Within PBE0-D3(BJ)//ωB97X-D3(BJ), the gas-phase ion-pair formation e⁻ + WCpH → WH⁺ + Cp⁻ + e⁻ (remark: not checked against measurements) is found to have a 0 K thermochemical threshold energy of 10.38 eV.

Within B2GP-PLYP-D3(BJ)//ωB97X-D3(BJ), the gas-phase dissociative ionization e⁻ + AlMe(nPr) → Al(nPr)⁺ + CH3 + 2 e⁻ (remark: not checked against measurements) is found to have a 0 K thermochemical threshold energy of 9.14 eV.